ωB97M-V/SMD//B3LYP-D4 with no outer waters run on [VO(C4H4O6)(OH)(H2O)2] in water, distorted octahedral, singlet, ligand bound by 1 alcohol O and 1 carboxyl O, protonated at alcohol O and carboxyl O; ligand, in any protonation state: L-tartrate finished: q_IAO(V) = 1.48 e, total IAO partial charge on L-tartrate = -1.08 e, hydroxide ligand IAO charge = -0.30 e, IAO partial charge on the oxo oxygen = -0.43 e, average net charge per water ligand from IAO population analysis = 0.17 e, IAO partial charge of the most positively charged hydrogen atom = 0.447 e